Calculated properties

tetragonal B<sub>2</sub>CNi<sub>2</sub>Pr (I4/mmm) by r2SCAN -> permittivity at 633 nm (ε1) 6.2, permittivity at 633 nm (ε2) 18
orthorhombic IrMg<sub>2</sub>Sr (Cmcm) by r2SCAN -> permittivity at 633 nm (ε1) -5.1, permittivity at 633 nm (ε2) 16
Ca2BiPdO6 (P21/c) by r2SCAN -> permittivity at 633 nm (ε1) 5.5, permittivity at 633 nm (ε2) 4.2
La3IrNSe (P21/m) by r2SCAN+rVV10 -> permittivity at 633 nm (ε1) 9.3, permittivity at 633 nm (ε2) 5.3
rhombohedral Au<sub>9</sub>LaSn<sub>2</sub> (R-3m) by r2SCAN -> permittivity at 633 nm (ε1) -5.1, permittivity at 633 nm (ε2) 20
monoclinic AsHgP (Cm) by r2SCAN+rVV10 -> permittivity at 633 nm (ε1) 13, permittivity at 633 nm (ε2) 10
orthorhombic AuGa<sub>4</sub>IrY<sub>2</sub> (Amm2) by r2SCAN -> permittivity at 633 nm (ε1) 4.0, permittivity at 633 nm (ε2) 22
tetragonal BaGa<sub>3</sub>Ni (I4mm) by r2SCAN -> permittivity at 633 nm (ε1) -6.3, permittivity at 633 nm (ε2) 13
monoclinic Ag<sub>2</sub>Ga<sub>8</sub>Mg (C2/m) by r2SCAN -> permittivity at 633 nm (ε1) -18, permittivity at 633 nm (ε2) 26
hexagonal BaGe<sub>2</sub>Ni<sub>3</sub> (P6<sub>3</sub>/mmc) by r2SCAN -> permittivity at 633 nm (ε1) -1.3, permittivity at 633 nm (ε2) 11
orthorhombic CoTiV (Cmcm) by r2SCAN -> permittivity at 633 nm (ε1) 4.7, permittivity at 633 nm (ε2) 29
hexagonal AsAuLa (P6<sub>3</sub>/mmc) by r2SCAN -> permittivity at 633 nm (ε1) 6.4, permittivity at 633 nm (ε2) 13